BaSrZn (I4mm, tetragonal) by DFT (r2SCAN) => formation energy from the elements -0.14 eV per atom
CaAgAu2Zn4 (R-3m, rhombohedral) by DFT (r2SCAN) => formation energy from the elements -0.27 eV per atom
YPdP (P21/m, monoclinic) by DFT (r2SCAN) => formation energy from the elements -1.37 eV per atom
K2La2USe6 (C2/m, monoclinic) by r²SCAN+rVV10 => formation energy from the elements -1.91 eV per atom
Sc5HfCo6 (Cmmm) by DFT (r2SCAN) => formation energy from the elements -0.33 eV per atom
Mg2IrP (Amm2, orthorhombic) by DFT (r2SCAN) => formation energy from the elements -0.56 eV per atom
Ca2RuB10 (Pbam) by DFT (r2SCAN) => formation energy from the elements -0.37 eV per atom
La3NiWO6S3 (P63/m, hexagonal) by DFT (r2SCAN) => formation energy from the elements -2.66 eV per atom
KLiCdO2 (C2/m, monoclinic) by DFT (r2SCAN) => formation energy from the elements -1.49 eV per atom
CoAl2 (P4/mmm, tetragonal) by DFT (r2SCAN) => formation energy from the elements -0.36 eV per atom
Mg8InSn4 (Pm-3m) by DFT (r2SCAN) => formation energy from the elements -0.16 eV per atom
NiO2 (P63/mmc) by r²SCAN+U+rVV10 => formation energy from the elements -0.65 eV per atom
Cs3Pb2SnCl9 (P-3m1) by r²SCAN+rVV10 => formation energy from the elements -1.77 eV per atom
δ-gallium by DFT (r2SCAN) => formation energy from the elements 0.09 eV per atom
Na2TbYSe4 (P2/m, monoclinic) by r²SCAN+rVV10 => formation energy from the elements -2.00 eV per atom
MgSb2Te4 (R-3m) by r²SCAN+rVV10 => formation energy from the elements -0.37 eV per atom